[r2SCAN] CaZn2P2 (P-3m1, No. 164): r2SCAN high-frequency relative permittivity = 9.65
[r2SCAN] AgAuF4 (I4/mcm, No. 140): r2SCAN high-frequency relative permittivity = 4.35
[r2SCAN] Na2NiSe2 (Cmc2_1, No. 36): r2SCAN high-frequency relative permittivity = 7.22
[r2SCAN] Sr2BiTaO6 (P21/c): r2SCAN high-frequency relative permittivity = 5.01
[r2SCAN] Li5H4F (R3m, No. 160): r2SCAN high-frequency relative permittivity = 2.72
[r2SCAN] TaNbSe2Cl2 (Pmn21): r2SCAN high-frequency relative permittivity = 10.72
[r2SCAN] CuScS2 (P3m1, No. 156): r2SCAN high-frequency relative permittivity = 9.41
[r2SCAN] Tl2Hg3Se4 (C2/c): r2SCAN high-frequency relative permittivity = 9.99
[r2SCAN] Li2CuAs (F-43m, No. 216): r2SCAN high-frequency relative permittivity = 13.06
[r2SCAN] Ca2TiO4 (Pnma, No. 62): r2SCAN high-frequency relative permittivity = 3.26
[r2SCAN] Li2HgO2 (I4/mmm, No. 139): r2SCAN high-frequency relative permittivity = 4.57
[r2SCAN] Cs2HfCl6 (Fm-3m, No. 225): r2SCAN high-frequency relative permittivity = 2.88
[r2SCAN] Tl2WO3(TeO3) (R3m, No. 160): r2SCAN high-frequency relative permittivity = 5.22
[r2SCAN] TlAlMo2O8 (P-3m1, No. 164): r2SCAN high-frequency relative permittivity = 3.26
[r2SCAN] Na2PdC2 (P-3m1, No. 164): r2SCAN high-frequency relative permittivity = 6.54
[r2SCAN] LiCaP (P63/mmc): r2SCAN high-frequency relative permittivity = 7.45
[r2SCAN] CsYZnSe3 (Cmcm, No. 63): r2SCAN high-frequency relative permittivity = 5.04
[r2SCAN] BaMgH2F2 (Cmc2_1, No. 36): r2SCAN high-frequency relative permittivity = 3.03
[r2SCAN] BaSrTh2N4 (P-6m2, No. 187): r2SCAN high-frequency relative permittivity = 7.41
[r2SCAN] CsBi2ClF6 (Imm2, No. 44): r2SCAN high-frequency relative permittivity = 3.06
[r2SCAN] KLiZnTe2 (I-4m2, No. 119): r2SCAN high-frequency relative permittivity = 5.48
[r2SCAN] Na2TaNbO6 (R3, No. 146): r2SCAN high-frequency relative permittivity = 4.77
[r2SCAN] RbNaNb2O6 (Amm2, No. 38): r2SCAN high-frequency relative permittivity = 4.76
[r2SCAN] γ-PdCl2 (P21/c): r2SCAN high-frequency relative permittivity = 6.00
[r2SCAN] NaAlSe2 (Pna2_1, No. 33): r2SCAN high-frequency relative permittivity = 4.24
[r2SCAN] Cs2CaSnO4 (I-4, No. 82): r2SCAN high-frequency relative permittivity = 3.05
[r2SCAN] Sr2PH (R-3m, No. 166): r2SCAN high-frequency relative permittivity = 5.74
[r2SCAN] ZrGeO4 (I4_1/a, No. 88): r2SCAN high-frequency relative permittivity = 4.53
[r2SCAN] TlInSe2 (I4/mcm): r2SCAN high-frequency relative permittivity = 8.84
[r2SCAN] Ca2ScTaO6 (P21/c): r2SCAN high-frequency relative permittivity = 4.30
[r2SCAN] RbInSi2S6 (I4/mcm): r2SCAN high-frequency relative permittivity = 3.77
[r2SCAN] Li2BaSrSb2 (P6_3/mmc, No. 194): r2SCAN high-frequency relative permittivity = 8.60